MgHgSe<sub>2</sub> (I-42d, tetragonal), temperature: 300, bands: hse06, carriers: holes, doping: 19; phonons at Γ and the response to a field (r²SCAN+rVV10); relative permittivity ε<sub>r</sub> (static, AMSET input): 12.7; effective polar phonon energy: 16 meV
Ga<sub>4</sub>SnSb<sub>2</sub>Se (I-42m, tetragonal); phonons at Γ and the response to a field (r²SCAN+rVV10); relative permittivity ε<sub>r</sub> (static, AMSET input): 18.1; effective polar phonon energy: 24 meV